Calculated properties

Calculations on an H atom (neighbours Zn at 1.65 Å (which has 4 O), Zn at 1.82 Å (4 O); nearest O at 2.68 and 2.72 Å) at interstitial H (charge -1; as H on metal; nearest metals Zn at 1.7 Å, Zn at 1.8 Å, Ga at 3.0 Å, Ga at 3.1 Å and Ga at 3.1 Å) in amorphous Ga-Zn oxide (Ga:Zn = 1:1) with r2SCAN (remark: such values missed their lab check, which had only other elements; a learned potential made the glass; usually not the lowest form at this charge) yield a C_Q(²H) of 0.066 MHz and an EFG asymmetry parameter η of 0.10.